crystal, space group, case, functional, remark, total magnetic moment per atom [Bohr magnetons per atom]
Al3Co2Fe(110), P4/mmm, slab thickness = 6.0 Å, GAM, doubtful, 0.48
Ti2NiAl3, -, "(10-10) film, about 9 Å thick (on the ordered crystal's own axes), with Pt for the outermost Al", DFT-HSE06, doubtful, 0.40
Ru2Rh2Co3, Cm, -, DFT-r2SCAN, -, 0.95
RuTlTeO6, P312, -, HISS, -, 0.12
MnRuVZn, F-43m, -, r2SCAN+rVV10, doubtful, 0.51
B1 PuSb(001), -, slab thickness = 12.3 Å, HSEsol, -, 2.50
AlCo2Ru, -, "(110)-oriented slab, approx. thickness 8 Å, Pt instead of the outermost Al", DFT-HSE06, -, 1.46
Mn4GaAl5, C2/m, "(100) surface, 11.8 Å film", DFT-r2SCAN, -, 1.29
IrO4Rb4(100), I4/m, slab thickness = 8.2 Å, DFT-HSE06, not the ground state, 0.33
Cr2GaN(11-20), R3m, slab thickness = 4.2 Å, DFT-PBEsol, -, 0.53
CoRu5(10-10), R32, slab thickness = 8.0 Å, DFT-r2SCAN, -, 0.70
S4SnV, Pmn2_1, "two-dimensional (2D) nanosheet, thickness of 2 layers", rVV10, -, 0.12
Mn(10-10), P6_3/mmc, slab thickness = 8.5 Å, DFT-PBEsol, doubtful, 0.09
AsMn2, -, "(110)-oriented slab, approx. thickness 8 Å, Cu instead of the outermost Mn", DFT-HSE06, -, 1.20
HfS8SnV2, Pm, "two-dimensional (2D) nanosheet, 1-layer", DFT-r2SCAN, -, 0.17
FeWO4Cl, P4/nmm, "sheet, 1 layer", rVV10, not the ground state, 0.71
Pd3TiZn2(110), P4/mmm, slab thickness = 8.1 Å, r2SCAN+D3(BJ)-ATM, -, 0.18
BaGdO2(11-20), R-3m, slab thickness = 7.1 Å, DFT-PBEsol, -, 1.70
Al5Co2Ni2Ru(110), P4mm, slab thickness = 8.2 Å, DFT-HSE06, -, 0.20
CsSe2Ti, C2/c, -, r2SCAN+rVV10, -, 0.25
Y2CoZn, P4/mmm, -, DFT-r2SCAN, -, 0.17
Au3V2(110), P4/nmm, slab thickness = 9.3 Å, DFT-r2SCAN, "not the ground state; doubtful: the cells may be in different spin or electronic states, so their differences needn't come from the stated change", 0.59
Co3Ga4Mn, P4/mmm, -, WC, -, 0.30
GeMn4Sc4Si3, Pm, -, DFT-r2SCAN, -, 1.13
FeO, Fm-3m, -, LAK, -, 2.00
CoPt2W(100), I4/mmm, slab thickness = 5.7 Å, DFT-PBEsol, -, 0.42
Mn3NaO6(010), C2/m, slab thickness = 12.6 Å, r2SCAN+rVV10, -, 0.93
MnBiO4, I41/amd, "(110) surface, 10.2 Å film", DFT-r2SCAN, -, 0.33
Fe3GaTa2(10-10), P6_3/mmc, slab thickness = 4.2 Å, DFT-HSE06, -, 1.47
Al2Co3Ti2(11-20), R3m, slab thickness = 5.5 Å, DFT-PBEsol, -, 0.12
Mn3P, Cmcm, "(001) surface, 3.4 Å film", r2SCAN+rVV10, not the ground state, 2.95
BiIn2IrO8(010), Cmmm, slab thickness = 3.5 Å, DFT-HSE06, not the ground state, 0.17